Simulation summary

With r²SCAN+U, we obtain for Ca2Mn2O7 (P-1) a heat of formation of -2.22 eV/atom.
Calculations on C18H21N (P-1) with r²SCAN+rVV10 yield an electron density-of-states effective mass of 9.7 m0, a conduction band effective density of states N_c at 300 K of 7.6e+20 cm^-3, an energy difference between the first and second conduction bands of 0.00 eV, a valence-band hole effective mass of 8.0 m0, a hole density-of-states effective mass of 7.3 m0 and a hole effective density of states (Nv) at 300 K of 4.9e+20 cm^-3.
With r²SCAN, we obtain for Ba2Rh4Si5 (Cmcm) an average Bader volume per Ba atom of 23.9 Å³, an average Bader volume per Rh atom of 20.2 Å³ and an average Bader volume per Si atom of 15.9 Å³.
Calculations on CeAu2Ge2 (C2/m) with r²SCAN yield a V/N of 20.7 A^3/atom.